Simulation summary

SrPt3Al2 (P6/mmm) / PBEsol+SOC / density of states within about 0.4 eV of the Fermi level: 0.315 states/eV per atom